First-principles data

formula & space group & case & functional & remark & result & experimental value \\
\hline
ZnAl & R$\bar{3}$m, #166 & - & WC & - & density of states within about 0.4 eV of the Fermi level 0.323 states/eV per atom & - \\
KNaTaNbO$_6$ & Pmm2, #25 & - & DFT-r2SCAN & - & calculated band gap 2.27 eV & - \\
Mo$_2$S$_3$Te & Cm, #8 & two-dimensional structure, number of layers: 2 & PBE+D3(BJ) & - & cleavage energy 0.63 J/m² & - \\
SiGeO$_4$ & P2$_1$, #4 & (100) surface, d$_{slab}$ = 13.0 Å & DFT-r2SCAN & - & mean distance to the nearest neighbour 1.625 Å; distance between the film's outermost nuclei 10.86 Å; shortest distance between two atoms 1.561 Å & - \\
Nb$_2$W$_2$S$_5$Se$_3$ & P3m1, #156 & - & GFN1-xTB (tight binding) & - & density of states within about 0.4 eV of the Fermi level 0.558 states/eV per atom & - \\
body-centered cubic molybdenum & - & (001) surface, d$_{slab}$ = 7.9 Å & DFT-PBE & - & density of states within about 0.2 eV of the Fermi level 1.434 states/eV per atom & - \\
SrCaF4 & P4/mmm & - & DFT-PBE & - & volume 15.3 Å³ per atom & - \\
Rb3TlGa4Se4Te4 & C222 & - & rSCAN & doubtful: it includes the strain energy of another functional's geometry & energy of mixing from TlGaSeTe and RbGaSeTe in the Fmmm structure 1.804 meV/atom & - \\
PZT 50/50 & P4mm, #99 & - & DFT-PBEsol & - & shear modulus (Hill average) 45.29 GPa; Young's modulus (Hill average) 119.9 GPa; elastic constant C11 247.3 GPa; elastic constant C12 81.19 GPa; elastic constant C13 83.57 GPa; elastic constant C33 111.6 GPa & PbZr0.5Ti0.5O3 (alloy): shear modulus 30 GPa (ceramic, sample possibly porous) \\
SbAsO$_4$ & - & $\mathrm{N_{O}}$ defect (site 3 of 3) in a sheet, substituted fraction x = 1/16 & HSE06@PBE & - & calculated gap between filled and empty levels 2.598 eV; net spin moment of the cell 1 μB; largest spin moment on one atom 0.295 μB & - \\
Ti$_2$RuCu & P4/mmm, #123 & (110) surface, d$_{slab}$ = 6.5 Å & MACE-MPA-0 (machine-learned potential) & - & surface energy 1.93 J/m² & - \\
Cr$_3$CoS$_4$Br$_4$ & - & two-dimensional structure & DFT-PBE & - & formation energy -0.71 eV per atom & - \\
Mg$_4$SiGe & R$\bar{3}$m, #166 & (11$\bar{2}$0) surface, d$_{slab}$ = 9.0 Å & DFT-PBE & - & ionization potential 3.83 eV & - \\
GaBN$_2$ & P3m1, #156 & neutral $\mathrm{V_{B}}$ defect, 36-atom cell, chemical potentials of the pure elements & PET-OMat-S (machine-learned potential) & - & formation energy 5.61 eV & - \\
B$_2$NP & R3m, #160 & - & DFT-PBE & - & lattice constant a 2.915 Å; lattice constant c 14.48 Å & - \\
Sr4SeS3 & Pm-3m & - & DFT-PBEsol & doubtful: it includes the strain energy of another functional's geometry & formation energy -2.16 eV per atom & - \\